DFT results

formula	theory	remark	result
film of P2Sr2O7 on 4H-SiC	r2SCAN with hybrid band edges	a learned potential made the glass; this method failed a lab check: barrier for electrons	conduction band offset (barrier for electrons) 2.58 eV
Ag (110) on an In4Sn3O12 (001) substrate	r2SCAN+rVV10 with HSE06 band edges	this method failed a lab check: a barrier's change between two metals on one substrate	Schottky barrier height for electrons -0.192 eV; Schottky barrier height for holes 2.97 eV